DFT results

Formula  Symmetry  Functional  Result
monoclinic Ca5 N6 Si2  C2/m  DFT-r2SCAN  electron occupation of the 3p subshell per silicon atom 1.1; VBM-referenced center of mass of the occupied Si 3p partial DOS -3.69 eV; electron occupation of the 2p subshell per nitrogen atom 4.7; VBM-referenced center of mass of the occupied N 2p partial DOS -2.00 eV
Au2TeS  Cm  r2SCAN+rVV10  electron occupation of the 3p subshell per sulfur atom 4.6; normalized first moment of the occupied S 3p projected density of states about E$_F$ -3.56 eV
monoclinic Ag1 Ir1 La2  P2$_1$/m  DFT-r2SCAN  electron occupation of the 5d subshell per lanthanum atom 2.2; normalized first moment of the occupied La 5d projected density of states about E$_F$ -2.25 eV; electron occupation of the 4f subshell per lanthanum atom 0.2; normalized first moment of the occupied La 4f projected density of states about E$_F$ -2.08 eV; electron occupation of the 5d subshell per iridium atom 8.0; normalized first moment of the occupied Ir 5d projected density of states about E$_F$ -2.57 eV
monoclinic Cl6 Cu1 Rb1 V1  C2  r2SCAN+U+rVV10  electron occupation of the 3p subshell per chlorine atom 5.5; VBM-referenced center of mass of the occupied Cl 3p partial DOS -2.58 eV